Calculated properties

| Compound | System | Method | Remark | Result |
|---|---|---|---|---|
| aluminum at the coincidence-lattice interface of molybdenum (110) with the tantalum-terminated (0001) face of WC-type TaN | area per solute 1.05 nm², supercell with 15:14 surface cells, rotation angle 0.4°, in-plane strains in TaN of 1.4% and -0.7% | r2SCAN meta-GGA | this method missed its lab check; an idealized interface, with no sites tried inside the TaN; the host has moments that may be an artifact | solute-induced change in the work of separation per solute atom in the Rice-Wang model, solute on the Mo side after fracture (negative = embrittling) -0.62 eV; Δ(2γ_int), solute on the Mo fracture surface -0.09 J m-2 |
| C at the coherent Cu(111)/bilayer h-BN interface | area per solute 0.66 nm², supercell with 1:1 surface cells, rotation angle 0°, in-plane strains in BN of 0.7% and 0.7% | r2SCAN+rVV10 | the same calculation in r2SCAN missed its lab check; an idealized interface, with no sites tried inside the BN; may not be fully relaxed; includes a transfer of charge that parted faces wouldn't have | solute-induced change in the work of separation per solute atom in the Rice-Wang model, solute on the BN side after fracture (negative = embrittling) 4.51 eV; solute-induced change in the work of separation per unit area, with the solute left on the BN fracture surface 1.10 J m-2 |
| N at the coincidence interface of Ru(0001) with Si-terminated 3C-SiC(111) | one solute atom per 0.76 nm², matched at 4:3 surface cells, rotated by 30°, SiC strained by 1.4% and 1.4% | RPBE | the same calculation in r2SCAN missed its lab check; an idealized interface, with no sites tried inside the SiC; includes a transfer of charge that parted faces wouldn't have | solute-induced change in the work of separation per solute atom in the Rice-Wang model, solute on the SiC side after fracture (negative = embrittling) -1.28 eV |
| Ag at the Σ3 (112)[1-10] symmetric tilt grain boundary of bcc Mo | solute coverage of one atom per 0.73 nm² | RPBE | only its sign in r2SCAN was checked against measurements | Rice-Wang strengthening energy per solute atom (positive = strengthening, negative = embrittling), solute in its most stable site on either fracture surface -1.98 eV |
| C11b-MoSi2 (114)[1-10] STGB with interstitial B | solute coverage of one atom per 0.81 nm² | GGA-PBEsol | not checked against measurements; the fracture surfaces are metastable | Rice-Wang change in work of separation per solute atom, solute left in its as-cleaved position (negative if embrittling) -0.30 eV |
| nickel at the coincidence-lattice interface of rhodium (111) with the titanium-terminated (111) face of TiN | area per solute 1.00 nm², supercell with 16:13 surface cells, rotation angle 13.9°, in-plane strains in TiN of -0.4% and -0.4% | r2SCAN meta-GGA | this method missed its lab check; an idealized interface, with no sites tried inside the TiN; the conductor would break within itself first | solute-induced change in the work of separation per solute atom in the Rice-Wang model, solute on the TiN side after fracture (negative = embrittling) 0.19 eV; solute-induced change in the work of separation per unit area, with the solute left on the TiN fracture surface 0.03 J m-2 |
| carbon at the coincidence-lattice interface of copper (111) with the titanium-terminated (111) face of TiN | area per solute 0.66 nm², supercell with 4:3 surface cells, rotation angle 30°, in-plane strains in TiN of -2.4% and -2.4% | GGA-PBEsol | the same calculation in r2SCAN missed its lab check; an idealized interface, with no sites tried inside the TiN; the conductor would break within itself first | solute-induced change in the work of separation per solute atom in the Rice-Wang model, solute on the TiN side after fracture (negative = embrittling) -0.16 eV |
| Zn substituting for Ru at the Σ5 (310)[001] symmetric tilt grain boundary in RuAl with the CsCl structure | solute coverage of one atom per 0.84 nm² | r2SCAN meta-GGA | not checked against measurements | Rice-Wang strengthening energy per solute atom (positive = strengthening, negative = embrittling), solute in its most stable site on either fracture surface -1.21 eV; work of separation with solute minus that without, per area (solute at the most stable site of either fracture surface) -0.23 J m-2; ΔE_seg,surf vs substitutional site in bulk RuAl, most stable site on either fracture surface, negative if bound -1.73 eV |
| B at the coincidence interface of Cu(111) with bcc Ta(110) | one solute atom per 0.78 nm², matched at 14:10 surface cells, rotated by 10.2°, Ta strained by 3.1% and -2.7% | GGA-PBEsol | the same calculation in r2SCAN missed its lab check; an idealized interface, with no sites tried inside the Ta; the conductor would break within itself first | solute-induced change in the work of separation per solute atom in the Rice-Wang model, solute on the Cu side after fracture (negative = embrittling) 1.46 eV |
| interstitial C at the Σ3 (111)[1-10] symmetric tilt grain boundary in CsCl-type NiAl | one solute atom per 0.57 nm² | RPBE | not checked against measurements | Rice-Wang strengthening energy per solute atom (positive = strengthening, negative = embrittling), solute in its most stable site on either fracture surface -0.18 eV |
| Ta solute at the (11-24)[1-100] symmetrical tilt grain boundary in hcp Ru | solute coverage of one atom per 0.65 nm² | RPBE | only its sign in r2SCAN was checked against measurements | Rice-Wang strengthening energy per solute atom (positive = strengthening, negative = embrittling), solute in its most stable site on either fracture surface -0.02 eV |
| As at a Si site of the [001] Σ5 (310) symmetric tilt grain boundary in C1 (CaF2-type) NiSi2 | solute coverage of one atom per 0.92 nm² | RPBE | not checked against measurements; the fracture surfaces are metastable; the cut leaves faces that lie above the crystal's plain ones | Rice-Wang change in work of separation per solute atom, solute left in its as-cleaved position (negative if embrittling) -0.45 eV |
| sulfur at the Σ13 (431)[-111] symmetric tilt boundary of face-centered cubic Cu | solute coverage of one atom per 0.98 nm² | RPBE | only its sign in r2SCAN was checked against measurements | Rice-Wang change in work of separation per solute atom, solute left in its as-cleaved position (negative if embrittling) -1.26 eV |
| ruthenium at the coincidence-lattice interface of rhodium (111) with the (0001) face of β-phase Si3N4 | area per solute 1.56 nm², supercell with 25:3 surface cells, rotation angle 30°, in-plane strains in Si3N4 of 2% and 2% | GGA-PBEsol | the same calculation in r2SCAN missed its lab check; an idealized interface, with no sites tried inside the Si3N4 | solute-induced change in the work of separation per solute atom in the Rice-Wang model, solute on the Rh side after fracture (negative = embrittling) -0.06 eV |
| interstitial O at the coincidence interface of Al3Sc(111) with N-terminated WC-type TaN(0001) | area per solute 0.87 nm², supercell with 1:4 surface cells, rotation angle 0°, in-plane strains in TaN of -1.6% and -1.6% | GGA-PBEsol | the same calculation in r2SCAN missed its lab check; an idealized interface, with no sites tried inside the TaN; the fracture surfaces are metastable; the conductor would break within itself first | solute-induced change in the work of separation per solute atom in the Rice-Wang model, solute on the Al3Sc side after fracture (negative = embrittling) -0.60 eV |
| Mg at the Mo(110)/TiN(111) coincidence interface with Ti-terminated TiN | area per solute 0.98 nm², supercell with 14:13 surface cells, rotation angle 0.8°, in-plane strains in TiN of 0.2% and -2.7% | r2SCAN meta-GGA | this method missed its lab check; an idealized interface, with no sites tried inside the TiN | solute-induced change in the work of separation per solute atom in the Rice-Wang model, solute on the Mo side after fracture (negative = embrittling) -1.19 eV; Δ(2γ_int), solute on the Mo fracture surface -0.19 J m-2 |
| S substituting for Sc at the coincidence interface of Al3Sc(111) with Ti(0001) | one solute atom per 0.87 nm², matched at 1:4 surface cells, rotated by 0°, Ti strained by -1.6% and -1.6% | RPBE | the same calculation in r2SCAN missed its lab check; an idealized interface, with no sites tried inside the Ti; the conductor would break within itself first | solute-induced change in the work of separation per solute atom in the Rice-Wang model, solute on the Ti side after fracture (negative = embrittling) -0.98 eV |
| F at the Ir(111)/3C-SiC(111) coincidence interface with Si-terminated SiC | area per solute 0.77 nm², supercell with 4:3 surface cells, rotation angle 30°, in-plane strains in SiC of 1.9% and 1.9% | r2SCAN meta-GGA | this method missed its lab check; an idealized interface, with no sites tried inside the SiC; the conductor would break within itself first | solute-induced change in the work of separation per solute atom in the Rice-Wang model, solute on the Ir side after fracture (negative = embrittling) -1.73 eV; Δ(2γ_int), solute on the Ir fracture surface -0.36 J m-2 |
| B at the Σ3 (111)[1-10] symmetric tilt grain boundary in fcc Ir | one solute atom per 0.77 nm² | r2SCAN meta-GGA | only its sign was checked against measurements | Rice-Wang change in work of separation per solute atom, solute left in its as-cleaved position (negative if embrittling) -0.53 eV; work of separation with solute minus that without, per area (solute not moved to another surface site after cleavage) -0.11 J m-2 |
| P_Sc substitutional defect at the coincidence interface between Al3Sc(111) and O-terminated SiO2(0001) (α-quartz) | area per solute 0.87 nm², supercell with 3:4 surface cells, rotation angle 30°, in-plane strains in SiO2 of 1.7% and 1.7% | GGA-PBEsol | the same calculation in r2SCAN missed its lab check; an idealized interface, with no sites tried inside the SiO2; the partner has distorted; a lower structure may exist; the conductor would break within itself first; the fracture surfaces are metastable; the bare oxygen-rich face may have a lower form | solute-induced change in the work of separation per solute atom in the Rice-Wang model, solute on the Al3Sc side after fracture (negative = embrittling) -0.19 eV |
| O at the Σ9 (114)[1-10] symmetric tilt grain boundary in bcc W | one solute atom per 0.85 nm² | RPBE | only its sign in r2SCAN was checked against measurements | Rice-Wang strengthening energy per solute atom (positive = strengthening, negative = embrittling), solute in its most stable site on either fracture surface -2.31 eV |
| Cl substituting for Al at the Σ5 (310)[001] symmetric tilt grain boundary in IrAl with the CsCl structure | solute coverage of one atom per 0.85 nm² | RPBE | not checked against measurements | Rice-Wang strengthening energy per solute atom (positive = strengthening, negative = embrittling), solute in its most stable site on either fracture surface -3.04 eV |
| F_i at the (101) twin boundary in MnP-type NiSi | solute coverage of one atom per 1.01 nm² | RPBE | not checked against measurements; the fracture surfaces are metastable | Rice-Wang strengthening energy per solute atom (positive = strengthening, negative = embrittling), solute in its most stable site on either fracture surface -2.78 eV |
| interstitial fluorine at the commensurate Ru(0001)/NiAl(110) interface | solute coverage 1 atom per 0.93 nm², 8:15 coincidence cell, 30° rotation, Ru strained -0.2% and -2.2% | GGA-PBEsol | the same calculation in r2SCAN missed its lab check; an idealized interface, with no sites tried inside the Ru; the conductor would break within itself first | solute-induced change in the work of separation per solute atom in the Rice-Wang model, solute on the NiAl side after fracture (negative = embrittling) -2.93 eV |